When CdTe in F-43m (in biaxial tension in (100), equal strains in the plane, free along its normal) is calculated with DFT-r2SCAN (remark: not checked against measurements; in r2SCAN an instability sets in before the peak; the crystal gives way abruptly), the ideal biaxial strength (first peak of the true stress) is 7.76 GPa and the engineering biaxial strain at the peak stress is 26 %.